Computed values

* Ti3Si4 (space group C2/m, no. 12): RPA@r2SCAN formation energy -0.25 eV per atom
* ordered Ge0.875Si0.125 (space group P-43m, no. 215): GFN1-xTB (tight binding) volume 24.0 Å³ per atom
* VW3S8 (space group P-6m2, no. 187), constrained to the W3VSe8 lattice: rev-vdW-DF2 magnetic moment 0.07 μB per atom
* Al2Ga3In2P7 (space group R3m, no. 160): DFT-HSE06 calculated smallest direct gap 2.047 eV